DFT results

crystal  symmetry  method  lowest zone-center optical phonon frequency (negative if imaginary) [cm-1]  orientation-averaged phonon thermal conductivity at 300 K [W/mK]  in-plane (⊥ c) lattice thermal conductivity at 300 K [W/mK]  isotropic average of the lattice thermal conductivity tensor at 300 K in the absence of isotopic disorder [W/mK]  experiment
tetragonal In5PAs4  I-4m2  DFT (r2SCAN)  45.22  23.20  25.62  23.23  InAs0.8P0.2 (alloy, F-43m): thermal conductivity = 0.15 W/(cm K) (polycrystal, 300 K, melt-grown)